First-principles data

## strontium lead oxide (SrPbO₂) [Pmc2₁, No. 26]
rVV10 results
remark: doubtful: the cell and its end members may not have kept one structure
energy of mixing ΔE_mix (reference states: PbO and SrO, both in space group Pbcm): 4.073 meV per atom